Simulation summary

r2SCAN gives an O vacancy with added NH near the interface of SiO2 on Si0.5Ge0.5(001) strained to Si (0.3 Å into the Si0.5Ge0.5 from interface 1) (remark: one site in one model; not checked against measurements) a BE relative to a free NH radical (positive = bound), charge state 0 initial and final of 6.21 eV, an Eb(NH) relative to the isolated NH radical, Eb > 0 if bound, EF = EV of Si0.5Ge0.5 of 6.21 eV, a binding energy (positive if bound) relative to a free NH radical, Fermi level at mid-gap of Si0.5Ge0.5 of 6.21 eV and a binding energy (positive if bound) relative to a free NH radical, Fermi level at the CBM of Si0.5Ge0.5 of 6.21 eV.
HISS predicts that a near-interfacial (V_O + NH) defect in a-SiO2/a-InGaZnO4 heterostructure model 2 (depth in a-InGaZnO4 = 2.3 Å, relative to interface 1) (remark: one site in one model; the defect moves or rebonds away from this site; an unsure charge correction; a lower structure may be missing; the passivant doesn't stay bonded at the defect; includes a wider rearrangement of the stack; not checked against measurements) has a NH binding energy Eb (free-radical reference, EF at the a-InGaZnO4 VBM, positive = bound) of 8.90 eV and a BE vs. free NH radical (mid-gap EF in a-InGaZnO4, positive = bound) of 2.28 eV.
HSE06 predicts that an O vacancy with added NH near the interface of SiO2 on the polar faces of 4H-SiC (model 3) (0.8 Å deep in amorphous SiO2 measured from interface 1, SiO2 on the (0001) Si face of 4H-SiC) (remark: one site in one model; the passivant doesn't stay bonded at the defect; includes a wider rearrangement of the stack; its rebonding leaves an atom further out short of a bond; not checked against measurements) has a BE relative to a free NH radical (positive = bound), charge state +2 initial and final of 4.98 eV.
r2SCAN predicts that an O-vacancy defect with NH added, near the a-ZrO2/a-Al2O3 heterointerface (depth in a-Al2O3 = 0.1 Å, relative to interface 1) (remark: one site in one model; includes a wider rearrangement of the stack; a lower structure may be missing; not checked against measurements) has a BE relative to a free NH radical (positive = bound), charge state +2 initial and final of 2.04 eV, a NH binding energy Eb (free-radical reference, EF at the a-ZrO2 VBM, positive = bound) of 2.04 eV and a BE vs. free NH radical (mid-gap EF in a-ZrO2, positive = bound) of 4.38 eV.